Calculated properties

Crystal & Symmetry & Method & Result \\
\hline
CoCrWO6 & P42nm & r2SCAN+U & size of the spin moment per chromium atom with spin-orbit interaction included 2.36 Bohr magnetons \\
NiPt3 & Pmmm & r2SCAN & size of the spin moment per nickel atom with spin-orbit interaction included 0.99 Bohr magnetons; size of the spin moment per platinum atom with spin-orbit interaction included 0.33 Bohr magnetons; total spin magnetic moment with spin-orbit coupling 1.88 μB per formula unit \\
RbGd$_2$Ag$_3$Te$_5$ & Cmcm, no. 63 & r2SCAN+rVV10 & size of the spin moment per gadolinium atom with spin-orbit interaction included 7.00 Bohr magnetons \\
Rb$_2$Ir$_3$NbO$_{12}$ & C2, no. 5 & r2SCAN & size of the spin moment per iridium atom with spin-orbit interaction included 0.65 Bohr magnetons \\